Calculated properties

## Nb2W2S7Te (P3m1), neutral S-on-W antisite (site 2 of 2), 36-atom cell
GFN1-xTB (tight binding) results
remark: doubtful: the cells may differ in a second way, such as a distortion that only some of them made, so their differences needn't come from the stated change
N(E) within ~0.4 eV of E_F: 0.572 states/eV per atom

## Fe2Co3Pt3 (Pmmm), Al substituting for Fe, 1 in 8
r2SCAN+rVV10 results
N(E) within ~0.4 eV of E_F: 0.605 states/eV per atom
spin polarization P close to the Fermi level: -57.49 %
M_tot per cell: 48.99 Bohr magnetons
maximum spin magnetic moment on a single atom: 3.310 Bohr magnetons